Calculated properties

Ca2LaSbO6 (space group P21/c) by r2SCAN meta-GGA => mass per unit volume 5.18 g/cm³, decomposition energy ΔE_d (compound minus competing phases) 64 meV atom⁻¹, energy of cohesion 5.62 eV atom⁻¹
trigonal NaScP2Se6 (space group P-31c) by r2SCAN meta-GGA => formation energy -0.85 eV atom⁻¹
USbAs (space group P4/nmm) by r2SCAN meta-GGA => formation energy -0.78 eV atom⁻¹
orthorhombic CuS2 (space group Pnnm) by r2SCAN meta-GGA => mass per unit volume 4.32 g/cm³, decomposition energy ΔE_d (compound minus competing phases) 2 meV atom⁻¹, energy of cohesion 3.46 eV atom⁻¹, DOS at the Fermi level 0.42 per eV per atom [lab value: CuS2 (pyrite type, Pa-3): density = 4.24 g/cm³]
monoclinic CdNiTc2O6 (space group Pc) by r2SCAN+U => formation energy -1.53 eV atom⁻¹
hexagonal Zr6CoBi2 (space group P-62m) by r2SCAN meta-GGA => exothermicity of the H2 uptake reaction 1.62 eV per molecule, relative mass taken up as H2 in the first step 0.46 %
K2MgSiS4 (space group I-42m) by r2SCAN meta-GGA => electronic contribution to the dielectric constant from r2SCAN 3.86
rhombohedral AgFeCl3 (space group R3c) by HSE06 hybrid DFT => computed VBM–CBM gap 3.58 eV
trigonal KNbCl6 (space group P312) by r2SCAN+rVV10 => formation energy -1.74 eV atom⁻¹
Cs2SrI4 (space group I4/mmm) by r2SCAN+rVV10 => mass per unit volume 3.76 g/cm³, decomposition energy ΔE_d (compound minus competing phases) 54 meV atom⁻¹, energy of cohesion 3.16 eV atom⁻¹
orthorhombic ZrVW (space group Cmcm) by DFT (PBE) => mass per unit volume 10.25 g/cm³, decomposition energy ΔE_d (compound minus competing phases) 6 meV atom⁻¹, energy of cohesion 6.74 eV atom⁻¹, DOS at the Fermi level 1.28 per eV per atom
hexagonal HgMo3Se3 (space group P63/m) by r2SCAN meta-GGA => formation energy -0.40 eV atom⁻¹
orthorhombic Mo3C2 (space group Cmcm) by r2SCAN meta-GGA => mean atomic volume 11.3 Å^3/atom
rhombohedral Ag3Pd3O8 (space group R-3m) by r2SCAN meta-GGA => formation energy -0.17 eV atom⁻¹
monoclinic Ag2Mg2TeO6 (space group C2/m) by r2SCAN meta-GGA => net magnetic moment μ 0.00 Bohr magnetons per atom
orthorhombic YbOs2Si (space group Cmcm) by r2SCAN meta-GGA => mass per unit volume 14.91 g/cm³, decomposition energy ΔE_d (compound minus competing phases) 243 meV atom⁻¹, energy of cohesion 6.00 eV atom⁻¹, DOS at the Fermi level 0.92 per eV per atom
CoV2O6 (space group C2/c) by r2SCAN+U => mass per unit volume 2.27 g/cm³
tetragonal CaBe2N2 (space group I4/mcm) by r2SCAN meta-GGA => net magnetic moment μ 0.00 Bohr magnetons per atom
cubic RaBiO3 (space group Fm-3m) by r2SCAN meta-GGA => mass per unit volume 9.37 g/cm³, energy of cohesion 4.39 eV atom⁻¹, DOS at the Fermi level 0.034 per eV per atom
tetragonal GdCu2I5 (space group I4/m) by r2SCAN meta-GGA => net magnetic moment μ 0.00 Bohr magnetons per atom
orthorhombic TaO2I (space group Cmcm) by HSE06 hybrid DFT => formation energy -2.24 eV atom⁻¹
CsLuZnSe3 (space group Cmcm) by r2SCAN+rVV10 => mass per unit volume 5.88 g/cm³, decomposition energy ΔE_d (compound minus competing phases) -32 meV atom⁻¹, energy of cohesion 4.15 eV atom⁻¹
GaNbMoO7 (space group R3m) by r2SCAN meta-GGA => computed minimum direct band gap 3.97 eV
KBOS (space group Ima2) by r2SCAN+rVV10 => mean atomic volume 20.6 Å^3/atom